Crystal & Space group & Case & experiment & Method & Remark & Result \\
\hline
Ti$_{2}$CAs & P6$_{3}$/mmc & - & - & PBEsol & - & DOS near E$_{F}$ (about ±0.2 eV) 0.577 states/eV per atom; G$_{H}$ 86.97 GPa; Young's modulus E in the Hill approximation 225.1 GPa; elastic constant C$_{11}$ 246.4 GPa; elastic constant C$_{12}$ 150.8 GPa; elastic constant C$_{13}$ 133.4 GPa \\
MgZn$_{5}$O$_{6}$ & P-3m1 & - & - & r2SCAN & - & effective mass of electrons 0.25 mₑ \\
Ta$_{5}$Cr & C2/m & ε_[001] = -2%, uniaxial & - & PBEsol & - & lowest q = 0 optical phonon frequency ν$_{opt}$ (minus sign if imaginary) 102.8 1/cm \\
iridium & R-3m & - & Ir (fcc, Fm-3m): bulk modulus = 355 GPa & PBEsol & - & K$_{0}$ 388 GPa \\
SrLaAgGe & F-43m & - & - & WC & - & mean atomic volume 26.5 Å³/atom \\
B1 indium monoselenide & - & (001) in-plane biaxial strain of +1.5% & - & r2SCAN & doubtful: the k-mesh, or the interpolation on it, may be too coarse & average nearest-neighbor distance ⟨d$_{NN}$⟩ 2.879 Å; min. Se–1NN distance 2.879 Å; (001) out-of-plane strain -1.778 % \\
Li$_{2}$YLuSeS$_{3}$ & Pm & - & - & PBEsol & - & lowest q = 0 optical phonon frequency ν$_{opt}$ (minus sign if imaginary) 68.02 1/cm; average electronic part of the relative permittivity 6.500; direction-averaged n(0) 2.549 \\
Sr5MgSe6 & C2/m & - & - & MVS & doubtful & effective mass of electrons 0.41 mₑ \\
MgZn$_{4}$S$_{3}$Se$_{2}$ & R3m & - & - & PBEsol & - & low-frequency dielectric constant 9.1 \\
W2Pt3 & I4/mmm & - & - & HSE06 & - & calculated E$_{gap}$ 0.00 eV \\
Na$_{2}$NiO$_{2}$ & P-3m1 & - & - & vdW-DF & - & lowest q = 0 optical phonon frequency ν$_{opt}$ (minus sign if imaginary) 100.1 1/cm \\
CaIr$_{2}$BP & I4mm & - & - & PBEsol & - & intrinsic resistivity at 300 K 29.4 μΩ-cm \\